Calculated properties

rev-vdW-DF2//r²SCAN+rVV10 predicts that the reaction Zr(NMe3)* + 4 F* → ZrF4(NMe3)(g) at the added Zr atom (originally bonded to 6 F) on β-ZrF4(100) with one added ZrF4 unit (1.54 nm² cell) (remark: not checked against measurements) has an E_des of the etch product of 1.64 eV. ωB97M-V//r²SCAN+rVV10 gives the reaction La(SCH3)* + 2 Cl* → La vacancy + LaCl2(SCH3)(g) at a top La atom (originally bonded to 8 Cl) on LaCl3(10-10) (1.96 nm² cell) (remark: not checked against measurements) an E_des of the etch product of 5.89 eV.